DFT results

Within DFT-PBEsol, AlGa<sub>4</sub>PAs<sub>4</sub> (I-4m2) is found to have a polycrystalline transverse sound velocity of 3.042 km/s and a Debye temperature Θ<sub>D</sub> from the average sound velocity of 357.7 K.
Within DFT-PBE, Zn<sub>3</sub>Hg<sub>3</sub>Se<sub>3</sub>Te<sub>2</sub>S (P31m) is found to have a polycrystalline transverse sound velocity of 1.654 km/s and a Debye temperature Θ<sub>D</sub> from the average sound velocity of 181.2 K.